| Crystal | Space group | Case | Functional | Remark | Density of states within about 0.4 eV of the Fermi level [states/eV per atom] |
|---|---|---|---|---|---|
| Ta2Mo2Se5Te3 | P1 | neutral Ta vacancy (next to 5 Se and 1 Te), 24-atom cell | LDA | - | 0.324 |
| rhombohedral intermetallic Nb<sub>2</sub>Cr<sub>3</sub>Al | R-3m, #166 | Cd<sub>Al</sub>, sublattice concentration 1/4 | HSE06 | - | 0.466 |
| Ru7IrSi8 | Fmmm | neutral Ir-on-Si antisite (next to 8 Ru), 32-atom cell | mBEEF | doubtful | 0.355 |
| Zr2TaNbN4 | P3m1 | - | r2SCAN-L | - | 0.302 |
| tetragonal tungsten germanide WGe<sub>2</sub> | I4/mmm, #139 | Pt<sub>W</sub>, sublattice concentration 1/9 | BLYP | - | 0.291 |
| cubic intermetallic Ta<sub>15</sub>Ru | Pm-3m, #221 | V<sub>Ta</sub> (q = 0) (site 4 of 4), supercell of 32 atoms | HSE06 | - | 0.896 |
| trigonal intermetallic Au<sub>3</sub>Ag<sub>7</sub>Zn | P3, #143 | Zn<sub>Ag</sub> (q = 0) (next to 9 Ag and 3 Au), supercell of 33 atoms | HSEsol | doubtful | 0.217 |
| Pt2B | P63/mmc | - | LDA | - | 0.499 |
| monoclinic intermetallic Sc<sub>3</sub>Ru<sub>4</sub>In | C2/m, #12 | - | PBEsol | - | 0.882 |
| hexagonal Hf<sub>4</sub>AuGeN<sub>2</sub> | P-6m2, #187 | - | r2SCAN | - | 0.366 |
| MgCu4Sn-type MgLaNi<sub>4</sub> | - | Mg<sub>Ni</sub> (q = 0), supercell of 24 atoms | AM05 | - | 0.780 |
| tetragonal hafnium gallium sulfide HfGaS | P4/nmm, #129 | V<sub>Ga</sub> (q = 0), supercell of 24 atoms | PBEsol | - | 0.353 |
| trigonal tungsten molybdenum chromium nitride WMo<sub>2</sub>CrN<sub>4</sub> | P3m1, #156 | Ti<sub>Cr</sub> (site 2 of 2), doped with 25% titanium | r2SCAN-L | - | 0.492 |
| Zr5TiN6 | P-3m1 | Sn substituting for Ti, 1 in 4 | PBEsol | - | 0.352 |
| Y2Pt3Cu | P63/mmc | La substituting for Y, 1 in 12 | r2SCAN | - | 0.408 |
| monoclinic tantalum tin sulfide TaSn<sub>3</sub>S<sub>8</sub> | P2/m, #10 | - | rVV10 | - | 0.175 |
| trigonal Ta<sub>2</sub>Mo<sub>2</sub>CN | P-3m1, #164 | B<sub>C</sub>, sublattice concentration 1/4 | PBEsol | - | 0.531 |
| α-Sn | Fd-3m | Al substituting for Sn, 3.12% Al | HSEsol | doubtful | 0.111 |
| WC-type TaN | - | Nb<sub>Ta</sub>, doped with 5.56% niobium | vdW-DF | - | 0.056 |
| trigonal hafnium zirconium niobium sulfide Hf<sub>2</sub>Zr<sub>2</sub>NbS<sub>10</sub> | P3m1, #156 | I<sub>S</sub> (site 4 of 10), sublattice concentration 1/30 | rVV10 | - | 0.313 |
| cubic rhodium copper germanide Rh<sub>2</sub>CuGe | Fm-3m, #225 | Ru<sub>Rh</sub>, sublattice concentration 1/16 | r2SCAN | doubtful | 0.465 |
| rhombohedral lanthanum zirconium selenide LaZr<sub>4</sub>Se<sub>8</sub> | R-3m, #166 | S<sub>Se</sub> (3-fold site), sublattice concentration 1/16 | HSE06 | - | 0.317 |
| tetragonal ordered In<sub>2.5</sub>Ga<sub>0.5</sub>S<sub>4</sub> | I-4, #82 | - | r2SCAN | - | 0.243 |
| NbW3S3Se5 | Pm | - | rVV10 | - | 0.282 |